LaY5Sc2O12 (P1) / DFT (PBEsol) / compression modulus 150 GPa
Sr<sub>3</sub>BaBr<sub>4</sub>I<sub>4</sub> (I4mm, No. 107) / DFT (PBEsol) / E<sub>form</sub> -2.1 eV atom⁻¹
ordered Nb<sub>0.5</sub>Ta<sub>0.5</sub>C (P4mm, No. 99) / PET-OMAD-S (machine-learned potential) / compression modulus 292 GPa
BaZnO2 (P3121), -2.4% uniaxial strain along [0001] / DFT (PBEsol) / static relative permittivity 14
ordered In<sub>0.25</sub>Al<sub>0.75</sub>Te (P6<sub>3</sub>mc, No. 186) / DFT (LDA) / orientationally averaged effective hole mass (harmonic average) 0.286 m0
InNb<sub>2</sub>Hf<sub>2</sub> (I4/mmm, No. 139) / PET-OMat-S (machine-learned potential) / isotropic shear modulus μ (Hill approximation) 47.72 GPa / Young's modulus (Voigt–Reuss–Hill average) 126.3 GPa / single-crystal elastic constant C11 170.7 GPa / single-crystal elastic constant C12 96.20 GPa / single-crystal elastic constant C13 98.72 GPa / single-crystal elastic constant C33 148.8 GPa
GaRhFeZr (F-43m, No. 216) / DFT (r2SCAN) / lowest Γ-point phonon frequency excluding acoustic modes (imaginary reported as negative) 190.1 cm⁻¹
ZnHgCd<sub>2</sub>S<sub>4</sub> (Amm2, No. 38) / DFT (r2SCAN) / mean atomic volume 24 Å^3/atom
Zn<sub>4</sub>HgSe<sub>2</sub>Te<sub>3</sub> (R3m, No. 160), [11-20] axis strained uniaxially by +2.4% / GW (G0W0@r2SCAN) / computed minimum direct energy gap 0.617 eV
Y<sub>2</sub>Lu<sub>3</sub>Mg (P4/mmm, No. 123), in the MgLa<sub>3</sub>Y<sub>2</sub> lattice / DFT (r2SCAN) (remark: doubtful: it relaxed to a cell whose proportions differ from the given one's by over 8%) / mean density of states in a window of roughly ±0.2 eV centred on E<sub>F</sub> 1.554 states/eV per atom
Cd2SnSiBi4 (I-4) / MS0 / computed band gap E<sub>g</sub> 0.0 eV
BaRbBO<sub>3</sub> (C2/m, No. 12) / DFT (PBEsol) / mean atomic volume 16 Å^3/atom
In5GaP5As (P3m1) / DFT (PBEsol) (remark: without LO-TO splitting) / maximum zone-center phonon frequency (no LO-TO splitting) 352 cm⁻¹
Pt<sub>5</sub>Ge (C2/m, No. 12) / PET-OMat-S (machine-learned potential) (remark: without LO-TO splitting) / maximum zone-center phonon frequency (no LO-TO splitting) 228 cm⁻¹
CGe<sub>2</sub>Si<sub>5</sub> (P3m1, No. 156) / PET-OMat-S (machine-learned potential) / E<sub>form</sub> 0.3 eV atom⁻¹
RuTi<sub>3</sub> (Immm, No. 71) / DFT (r2SCAN) / mean atomic volume 16 Å^3/atom
RuSrBa<sub>2</sub>O<sub>6</sub> (I4/m, No. 87) / SOGGA11 (remark: not the ground state) / mean atomic volume 16 Å^3/atom
VAu<sub>3</sub>Se<sub>4</sub> (P-43m, No. 215), biaxial ε<sub>∥</sub> = -0.75%, (110) plane / TASK / computed minimum direct energy gap 0.935 eV
CuAg<sub>2</sub>Pt<sub>3</sub> (P-3m1, No. 164) / hybrid DFT (HSE06) / mean atomic volume 15 Å^3/atom
Ru<sub>3</sub>V (Pmm2, No. 25) / DFT (PBEsol) / mean density of states in a window of roughly ±0.2 eV centred on E<sub>F</sub> 1.062 states/eV per atom / ⟨v<sub>F</sub>⟩ 3.239 10⁵ m/s / isotropic shear modulus μ (Hill approximation) 136.8 GPa / Young's modulus (Voigt–Reuss–Hill average) 357.3 GPa / free-carrier plasma energy averaged over all directions 5.676 eV / directionally averaged resistivity–mean free path product 6.630 10⁻¹⁶ Ω m²
BaB<sub>2</sub>GeO<sub>6</sub> (R-3, No. 148), [0001] axis strained uniaxially by +0.75% / DFT (r2SCAN) / lowest Γ-point phonon frequency excluding acoustic modes (imaginary reported as negative) 103.7 cm⁻¹ / ⟨ε<sub>∞</sub>⟩ 3.092 / long-wavelength refractive index n<sub>∞</sub> averaged over polarisation directions 1.758 / birefringence Δn (n<sub>e</sub> − n<sub>o</sub>) -0.088
ordered Ba<sub>0.75</sub>Sr<sub>0.25</sub>O (Pm-3m, No. 221), shear strain of +3% between the [110] and [001] directions / DFT (PBEsol) / lowest Γ-point phonon frequency excluding acoustic modes (imaginary reported as negative) -92.15 cm⁻¹ / ⟨ε<sub>∞</sub>⟩ 4.198 / long-wavelength refractive index n<sub>∞</sub> averaged over polarisation directions 2.049
Al<sub>3</sub>Ga<sub>2</sub>O<sub>8</sub> (C2/m, No. 12), biaxial ε<sub>∥</sub> = +2%, (010) plane / DFT (r2SCAN) (remark: without LO-TO splitting) / maximum zone-center phonon frequency (no LO-TO splitting) 758 cm⁻¹
Ra<sub>2</sub>Rb<sub>2</sub>O<sub>3</sub> (C2/m, No. 12) / DFT (PBEsol) / isotropic shear modulus μ (Hill approximation) 13.41 GPa / Young's modulus (Voigt–Reuss–Hill average) 34.51 GPa / ν<sub>VRH</sub> 0.287 / polycrystalline longitudinal sound velocity 2.725 km s⁻¹ / transverse sound velocity v<sub>t</sub> of the polycrystalline aggregate 1.490 km s⁻¹ / elastic Debye temperature θ<sub>D</sub> 166.2 K
Ga<sub>2</sub>ZnPdY (I-4m2, No. 119) / DFT (PBEsol) / single-crystal elastic constant C33 152.4 GPa / single-crystal elastic constant C44 44.80 GPa / free-carrier plasma energy averaged over all directions 5.572 eV / ħω_p,ab 5.372 eV / free-carrier plasma energy in the c direction 5.950 eV / directionally averaged resistivity–mean free path product 10.94 10⁻¹⁶ Ω m²
AlInSc<sub>2</sub>N<sub>4</sub> (C2/m, No. 12) / hybrid DFT (HSE06) / computed band gap E<sub>g</sub> 2.8 eV
HgMgNa<sub>2</sub>F<sub>6</sub> (R3, No. 146) / DFT (r2SCAN) (remark: without LO-TO splitting) / maximum zone-center phonon frequency (no LO-TO splitting) 460 cm⁻¹
Ta2MoB4 (Immm) / SevenNet-l3i5 (machine-learned potential) / isotropic shear modulus μ (Hill approximation) 105.2 GPa / Young's modulus (Voigt–Reuss–Hill average) 279.5 GPa / ν<sub>VRH</sub> 0.329 / polycrystalline longitudinal sound velocity 5.970 km s⁻¹ / transverse sound velocity v<sub>t</sub> of the polycrystalline aggregate 3.013 km s⁻¹ / elastic Debye temperature θ<sub>D</sub> 462.8 K
CdMgSSe (Pmm2, No. 25) / DFT (r2SCAN) / isotropic shear modulus μ (Hill approximation) 17.60 GPa / Young's modulus (Voigt–Reuss–Hill average) 47.76 GPa / ν<sub>VRH</sub> 0.357 / polycrystalline longitudinal sound velocity 4.444 km s⁻¹ / transverse sound velocity v<sub>t</sub> of the polycrystalline aggregate 2.096 km s⁻¹
SnAuBa (P6<sub>3</sub>/mmc, No. 194) / WC (remark: doubtful: it relaxed to a cell whose proportions differ from the given one's by over 8%) / mean atomic volume 30 Å^3/atom
AlGa<sub>2</sub>BAs<sub>4</sub> (P3m1, No. 156) / PET-OMat-S (machine-learned potential) / mean atomic volume 21 Å^3/atom
Ba2Bi2O2TeS2 (C2/m) / DFT (PBEsol) / elastic Debye temperature θ<sub>D</sub> 194.3 K